Calculated properties

compound  space group  system  theory  remark  calculated band gap [eV]  measured
monoclinic PdPtB  P2/m  +1.5% biaxial strain in the (001) plane  OFR2  -  0.00  -
Sb4SSe3Te2  R3m  -  r2SCAN0  -  1.28  -
D024 TiPt3  P63/mmc  +2.25% shear strain between [0001] and [11-20]  r2SCAN  -  0.00  -
Y2Zr2O7  Fd-3m  +1.2% uniaxial strain along [001]  HSE06  -  4.47  -
cubic WRhCoCu  F-43m  -  r2SCAN  -  0.00  -
monoclinic CsRbAgP  P21/m  -  revM11  -  5.92  -
zinc-blende AlN  -  -  GW (G₀W₀@HSE06)  -  5.36  band gap 5.34 eV (zinc blende, indirect)
SnSeTe  -  two-dimensional structure  HSE06  doubtful: the gap is so narrow that the bands may be crossed or inverted  0.13  -
triclinic C16H10HgN4O2  P-1  at 4 GPa  LDA  -  1.42  -
cubic TlHgBr3  Pm-3m  -  LDA  -  0.00  -
monoclinic MgSbTe2I  C2/m  -  TASK  -  1.92  -
BeFeSi  I4mm  on the lattice of BeOsSi  HSE06  -  1.18  -